According to r2SCAN with HSE06 band edges, sulfur at the nitrogen position (S_{N}) in Al7BN8 (Cm) (chemically ordered alloy, host site 2a with 1 B/3 Al coordination, d_avg = 1.83 Å, in the growth limit that most favors the defect, μ_S = -1.68 eV and μ_N = -2.66 eV vs. the elements) (remark: a lower state may be missing; the host itself is unstable; the chemical potentials are unsure; not converged with the cell's size; not checked against measurements) has a formation energy in the +1 charge state with the Fermi level at the valence band maximum of -1.64 eV and a formation energy with the Fermi level at midgap of 0.90 eV. According to r2SCAN with HSE06 band edges, interstitial Pt in α-quartz SiO2 (P3221) (in the growth that favours it most, with chemical potentials relative to the elements of 0 eV for Pt) (remark: a lower state may be missing; not checked against measurements) has a formation energy in the +1 charge state with the Fermi level at the valence band maximum of 1.39 eV, a formation energy in the 0 charge state with the Fermi level at the valence band maximum of 4.84 eV, a formation energy in the -1 charge state with the Fermi level at the valence band maximum of 11.22 eV, a formation energy in the -2 charge state with the Fermi level at the valence band maximum of 17.16 eV and a formation energy with the Fermi level at midgap of 4.84 eV. At the r2SCAN+rVV10 with HSE06 band edges level, aluminum at the cadmium position (Al_{Cd}) in hexagonal cadmium monosulfide (under the most favourable growth conditions for the dopant, Δμ_Al = -0.9 eV and Δμ_Cd = 0 eV relative to the elemental phases) (remark: not checked against measurements) shows a formation energy in the +1 charge state with the Fermi level at the valence band maximum of -1.75 eV and a formation energy with the Fermi level at midgap of -0.64 eV. According to r2SCAN+rVV10 with HSE06 band edges, lead at the tungsten position (Pb_{W}) in 2H-tungsten(IV) selenide (P63/mmc) (under the most favourable growth conditions for the dopant, Δμ_Pb = -1.33 eV and Δμ_W = -1.83 eV relative to the elemental phases) (remark: the defect may not keep this charge in a larger cell; not checked against measurements) has a formation energy in the +2 charge state with the Fermi level at the valence band maximum of 5.07 eV. According to r2SCAN with HSE06 band edges, a tantalum interstitial (Ta_{i}) in ζ-diniobium pentoxide (dopant-favourable growth limit, μ_Ta − μ_Ta(elemental) = -2.84 eV) (remark: a lower state may be missing; an unsure finite-size correction; the guest may have taken a host atom's site; not checked against measurements) has a formation energy in the +5 charge state with the Fermi level at the valence band maximum of -15.48 eV and a formation energy with the Fermi level at midgap of -5.33 eV. At the r2SCAN with HSE06 band edges level, scandium at the hafnium position (Sc_{Hf}) in hafnium(IV) oxide (HfO2) (P42/nmc) (under the most favourable growth conditions for the dopant, Δμ_Sc = -8.04 eV and Δμ_Hf = -9.07 eV relative to the elemental phases) (remark: not checked against measurements) shows a formation energy in the +1 charge state with the Fermi level at the valence band maximum of 0.12 eV, a formation energy in the 0 charge state with the Fermi level at the valence band maximum of 1.88 eV, a formation energy in the -1 charge state with the Fermi level at the valence band maximum of 2.73 eV and a formation energy with the Fermi level at midgap of -0.45 eV. At the r2SCAN with HSE06 band edges + a hydrogenic model with r2SCAN's band mass level, germanium at the arsenic position (Ge_{As}) in cubic boron monoarsenide (under the most favourable growth conditions for the dopant, Δμ_Ge = -0.18 eV and Δμ_As = 0 eV relative to the elemental phases) (remark: not checked against measurements) shows a formation energy in the 0 charge state with the Fermi level at the valence band maximum of 1.69 eV. According to r2SCAN with HSE06 band edges, antimony at the silicon position (Sb_{Si}) in hafnium(IV) silicate (HfSiO4) (I41/amd) (under the most favourable growth conditions for the dopant, Δμ_Sb = -2.29 eV and Δμ_Si = -7.1 eV relative to the elemental phases) (remark: not converged with the cell's size; not checked against measurements) has a formation energy in the +1 charge state with the Fermi level at the valence band maximum of -0.53 eV, a formation energy in the 0 charge state with the Fermi level at the valence band maximum of 3.23 eV, a formation energy in the -1 charge state with the Fermi level at the valence band maximum of 7.16 eV and a formation energy with the Fermi level at midgap of 3.09 eV. At the r2SCAN with HSE06 band edges level, a phosphorus interstitial (P_{i}) in macedonite (lead(II) titanate) (dopant-favourable growth limit, μ_P − μ_P(elemental) = -2.64 eV) (remark: a lower state may be missing; an unsure finite-size correction; not checked against measurements) shows a formation energy in the +5 charge state with the Fermi level at the valence band maximum of -3.14 eV and a formation energy in the +4 charge state with the Fermi level at the valence band maximum of -1.86 eV. At the r2SCAN with HSE06 band edges level, manganese at the silicon position (Mn_{Si}) in ordered Ge0.25Si0.75 (P-4m2) (ordered alloy, Wyckoff position 2g with 2 Si and 2 Ge neighbors at an average distance of 2.38 Å, most favorable growth conditions for this defect, Δμ_Mn = -0.83 eV, Δμ_Si = 0 eV) (remark: the defect may not keep this charge in a larger cell; not checked against measurements) shows a formation energy in the -2 charge state with the Fermi level at the valence band maximum of 4.60 eV. At the r2SCAN+rVV10 with HSE06 band edges level, sulfur at the selenium position (S_{Se}) in diarsenic triselenide (As2Se3) (C2/m) (at the 4i position with 3 As nearest neighbours, average bond length 2.64 Å, under the growth conditions giving the lowest formation energy, Δμ(S) = -0.36 eV, Δμ(Se) = -0.2 eV vs. the elemental references) (remark: not checked against measurements) shows a formation energy in the +2 charge state with the Fermi level at the valence band maximum of 0.51 eV, a formation energy in the 0 charge state with the Fermi level at the valence band maximum of 0.14 eV, a formation energy in the -2 charge state with the Fermi level at the valence band maximum of 1.89 eV and a formation energy with the Fermi level at midgap of 0.14 eV. According to r2SCAN with HSE06 band edges + a polaron self-interaction correction, interstitial Cl in cubic Y2O3 (Ia-3) (in the growth that favours it most, with chemical potentials relative to the elements of -1.2 eV for Cl) (remark: a lower state may be missing; not checked against measurements) has a formation energy in the 0 charge state with the Fermi level at the valence band maximum of 3.05 eV. At the HSE06 level, W on Al's site in GaAl7N8 (Cm) (an ordered alloy, on the 4b site with 4 N neighbours at a mean 1.89 Å, with the pure elements as reservoirs) (remark: a hybrid suits this metal reservoir poorly; not checked against measurements) shows a formation energy in the -1 charge state with the Fermi level at the valence band maximum of 11.37 eV and a formation energy in the -2 charge state with the Fermi level at the valence band maximum of 16.31 eV. At the r2SCAN+rVV10 with HSE06 band edges level, interstitial O in zinc-blende InAs (F-43m) (in the growth that favours it most, with chemical potentials relative to the elements of -2.71 eV for O) (remark: a lower state may be missing; not checked against measurements) shows a formation energy in the 0 charge state with the Fermi level at the valence band maximum of 1.92 eV and a formation energy with the Fermi level at midgap of 1.92 eV. According to r2SCAN with HSE06 band edges, silver at the aluminum position (Ag_{Al}) in α-aluminum(III) oxide (R-3c) (under the most favourable growth conditions for the dopant, Δμ_Ag = 0 eV and Δμ_Al = -6.62 eV relative to the elemental phases) (remark: not checked against measurements) has a formation energy in the +2 charge state with the Fermi level at the valence band maximum of 0.40 eV, a formation energy in the +1 charge state with the Fermi level at the valence band maximum of 1.57 eV, a formation energy in the 0 charge state with the Fermi level at the valence band maximum of 3.35 eV, a formation energy in the -1 charge state with the Fermi level at the valence band maximum of 6.64 eV, a formation energy in the -2 charge state with the Fermi level at the valence band maximum of 10.70 eV and a formation energy with the Fermi level at midgap of 2.59 eV. At the r2SCAN with HSE06 band edges + a polaron self-interaction correction level, zirconium at the lithium position (Zr_{Li}) in LiNbO3-type lithium metatantalate (under the most favourable growth conditions for the dopant, Δμ_Zr = -2.44 eV and Δμ_Li = -1.49 eV relative to the elemental phases) (remark: not checked against measurements) shows a formation energy in the +2 charge state with the Fermi level at the valence band maximum of -6.96 eV. According to r2SCAN with HSE06 band edges, a substitutional sodium atom (Na_{Si}) in elemental silicon (Si) (under the most favourable growth conditions for the dopant, Δμ_Na = -0.14 eV and Δμ_Si = 0 eV relative to the elemental phases) (remark: an unsure finite-size correction; not checked against measurements) has a formation energy in the -3 charge state with the Fermi level at the valence band maximum of 8.01 eV. At the r2SCAN+rVV10 with HSE06 band edges level, sulfur at the tellurium position (S_{Te}) in monoclinic diarsenic tritelluride (at the 4i position with 3 As nearest neighbours, average bond length 2.82 Å, under the growth conditions giving the lowest formation energy, Δμ(S) = -0.31 eV, Δμ(Te) = 0 eV vs. the elemental references) (remark: not checked against measurements) shows a formation energy in the +2 charge state with the Fermi level at the valence band maximum of 0.83 eV, a formation energy in the 0 charge state with the Fermi level at the valence band maximum of 0.14 eV and a formation energy in the -2 charge state with the Fermi level at the valence band maximum of 1.62 eV. At the r2SCAN with HSE06 band edges level, selenium at the oxygen position (Se_{O}) in ferroelectric orthorhombic zirconium(IV) oxide (Wyckoff position 4a, coordinated by 3 Zr and 1 O at 2.23 Å on average, most favourable growth limit, μ_Se − μ_Se(element) = -1.51 eV and μ_O − μ_O(element) = -4.73 eV) (remark: not checked against measurements) shows a formation energy in the +3 charge state with the Fermi level at the valence band maximum of -1.80 eV, a formation energy in the +2 charge state with the Fermi level at the valence band maximum of -0.80 eV, a formation energy in the +1 charge state with the Fermi level at the valence band maximum of 1.38 eV, a formation energy in the 0 charge state with the Fermi level at the valence band maximum of 3.28 eV and a formation energy with the Fermi level at midgap of 3.28 eV. According to r2SCAN+rVV10 with HSE06 band edges, lanthanum at the molybdenum position (La_{Mo}) in rhombohedral moly disulfide (under the most favourable growth conditions for the dopant, Δμ_La = -5.71 eV and Δμ_Mo = -2.15 eV relative to the elemental phases) (remark: not checked against measurements) has a formation energy in the -1 charge state with the Fermi level at the valence band maximum of 6.38 eV, a formation energy in the -2 charge state with the Fermi level at the valence band maximum of 7.14 eV, a formation energy in the -3 charge state with the Fermi level at the valence band maximum of 8.37 eV and a formation energy with the Fermi level at midgap of 5.66 eV. According to r2SCAN with HSE06 band edges, iodine at the silicon position (I_{Si}) in FeSi-type ruthenium monosilicide (P213) (under the most favourable growth conditions for the dopant, Δμ_I = -1.06 eV and Δμ_Si = -1.32 eV relative to the elemental phases) (remark: an unsure finite-size correction; not checked against measurements) has a formation energy in the +3 charge state with the Fermi level at the valence band maximum of 4.68 eV, a formation energy in the +2 charge state with the Fermi level at the valence band maximum of 5.03 eV and a formation energy with the Fermi level at midgap of 5.77 eV. According to HSE06, tungsten at the hafnium position (W_{Hf}) in ordered Hf0.5Zr0.5O2 (P21) (ordered compound, μi set to the pure elements) (remark: a hybrid suits this metal reservoir poorly; not checked against measurements) has a formation energy in the -2 charge state with the Fermi level at the valence band maximum of 15.97 eV, a formation energy in the -3 charge state with the Fermi level at the valence band maximum of 21.00 eV and a formation energy in the -4 charge state with the Fermi level at the valence band maximum of 26.17 eV. At the r2SCAN with HSE06 band edges level, indium at the calcium position (In_{Ca}) in fluorite calcium difluoride (under the most favourable growth conditions for the dopant, Δμ_In = 0 eV and Δμ_Ca = -5.21 eV relative to the elemental phases) (remark: the defect may not keep this charge in a larger cell; an unsure finite-size correction; not checked against measurements) shows a formation energy in the -4 charge state with the Fermi level at the valence band maximum of 34.94 eV. According to r2SCAN with HSE06 band edges, Pt on Ta's site in B-Ta2O5 (C2/c) (in the growth that favours it most, with chemical potentials relative to the elements of 0 eV for Pt and -8.07 eV for Ta) (remark: not checked against measurements) has a formation energy in the +2 charge state with the Fermi level at the valence band maximum of 0.10 eV, a formation energy in the +1 charge state with the Fermi level at the valence band maximum of 1.06 eV, a formation energy in the 0 charge state with the Fermi level at the valence band maximum of 2.24 eV, a formation energy in the -1 charge state with the Fermi level at the valence band maximum of 3.76 eV, a formation energy in the -2 charge state with the Fermi level at the valence band maximum of 7.38 eV and a formation energy in the -3 charge state with the Fermi level at the valence band maximum of 11.22 eV.